Computed values

Q: What does DFT (r2SCAN) give for MgZr2In5 (I4/mmm)?
A: The formation energy is -0.3 eV/atom.

Q: What does r2SCAN0 give for TlScF4 (Cmcm)?
A: The formation energy is -3.6 eV/atom.